First-principles data

Compound, Symmetry, System, Theory, Remark, Surface energy [J/m2]
GaTi3, Pmmn, "(100) surface, 4.6 Å thick layer", HSE, doubtful: it includes the strain energy of another functional's geometry, 2.14
Ag8ScZn2, C2/m, "(110) surface, 4.0 Å thick layer", DFT-LDA, doubtful: it includes the strain energy of another functional's geometry, 1.64
FeIr2Rh, Pmm2, "(110) surface, 6.5 Å thick layer", r²SCAN, not the ground state; doubtful: it includes the strain energy of another functional's geometry, 2.21
Hf4PdCu, P4/mmm, "(110) surface, 9.0 Å film", N12, doubtful: it includes the strain energy of another functional's geometry, 2.08
F6K3La, C2/m, "(010) surface, 6.7 Å thick layer", SevenNet-l3i5 (machine-learned potential), -, 0.25
Pb4SSe4Sn, I4/m, "(100) surface, 9.5 Å thick layer", PET-MAD-S 1.6 (machine-learned potential), -, 0.31
Co2Y2Zr, Immm, "(100) surface, 5.6 Å thick layer", PET-OMat-S (machine-learned potential), -, 1.39
CsInP2Zn, C2/m, "(100) surface, 13.3 Å thick layer", HISS+SOC, doubtful: it includes the strain energy of another functional's geometry, 0.45
Ga4P3Sb, Cm, "(010) surface, 4.0 Å film", AM05, doubtful: it includes the strain energy of another functional's geometry, 0.52
AgAl3Ta2, P6_3/mmc, "(10-10) surface, 9.0 Å thick layer", SevenNet-0 (machine-learned potential), -, 1.52
SiTi2, P6_3/mmc, "(10-10) surface, 7.6 Å thick layer", DFT-LDA, doubtful: it includes the strain energy of another functional's geometry, 2.71
Ba3FeO6Sb2, P-3m1, "(10-10) surface, 15.0 Å thick layer", GGA-PBEsol, not the ground state, 0.56
MgIn6Sn2, P-3m1, "(10-11) surface, 8.2 Å film", LDA (VWN), doubtful: it includes the strain energy of another functional's geometry, 0.53
ScCoGe, P-62m, "(10-10) surface, 22.0 Å film", HSE, doubtful: it includes the strain energy of another functional's geometry, 2.23
BiGePd, C2/m, "(100) surface, 8.8 Å thick layer", optPBE-vdW, doubtful: it includes the strain energy of another functional's geometry, 0.56
Hf5NiRu4, P4/mmm, "(110) surface, 4.5 Å thick layer", r²SCAN, -, 2.13
AgAl3, P4/nmm, "(110) surface, 4.1 Å thick layer", PET-MAD-S 1.6 (machine-learned potential), -, 1.07
V3B4, Immm, "(010) surface, 6.0 Å film", DFT-LDA, doubtful: it includes the strain energy of another functional's geometry, 4.69
Co5InAl4, P4/mmm, "(101) surface, 8.4 Å film", GGA-PBEsol, -, 2.64
NSc2, I4_1/amd, "(001) surface, 11.8 Å thick layer", r²SCAN, -, 1.32
H2PdZr2, I4/mmm, "(100) surface, 6.3 Å thick layer", r²SCAN, -, 1.78
AlMg4Pd, I422, "(100) surface, 16.8 Å thick layer", MS-B86bl, -, 0.93
Ga3GePd2Y3, P-62m, "(10-10) surface, 12.7 Å thick layer", GGA-PBEsol, -, 1.46
NiRuSi2Ta2, R3m, "(11-20) surface, 10.2 Å thick layer", MACE-MPA-0 (machine-learned potential), -, 2.10